DFT results

Compound; Symmetry; Method; E_above_hull [meV atom⁻¹]; Cohesive energy (E_coh) [eV atom⁻¹]; Density [g/cm3]
C₁₃H₁₉NO₃; P1̄; r2SCAN+rVV10; 111; 4.67; 1.40